Calculated properties

Calculations on thermal ALD of ZrSi2 on ZrSi2(021) with Si termination (lattice axes c < a < b), Zr(N(CH3)2)4 then Si3H8 (doses: 10 Pa for 2 s then 100 Pa for 10 s, with 5 s purges) with a mean-field microkinetic model on optB88-vdW//rev-vdW-DF2 (worse than guessing on published processes) (remark: this model missed its lab check; growth from the precursor alone may be false; the model has no sink for the precursor's carbon, so any that stays limits growth; unlimited, CVD-like growth from an endless supply of gas, with solid C favoured; the precursor alone deposits more if its residues can form a compound; not yet steady) yield a net Si growth per cycle (300 °C) of 6.7 atoms/nm² and a net Zr growth per cycle (300 °C) of 3.3 atoms/nm². With a mean-field microkinetic model on r2SCAN+rVV10//rev-vdW-DF2 (worse than guessing on published processes), we obtain for a three-step thermal ALD process for TiSi2 with a Ti(C6H6)2 dose, a SiHCl3 dose and a H2 dose, in that order, on Si/Ti-terminated C54-TiSi2(131) (cell axes a < b < c) (doses: 10 Pa for 2 s then 100 Pa for 10 s then 100 Pa for 10 s, with 5 s purges) (remark: this model missed its lab check; the model has no sink for the precursor's carbon, so any that stays limits growth; some by-products' volatility is assumed; no growth of TiSi2, with solid SiC favoured; that may be false, as this functional puts deposition too far uphill) a net Si growth per cycle (100 °C) of 0.00 atoms/nm², a net Ti growth per cycle (100 °C) of 0.00 atoms/nm², a net Si growth per cycle (200 °C) of 0.00 atoms/nm² and a net Ti growth per cycle (200 °C) of 0.00 atoms/nm².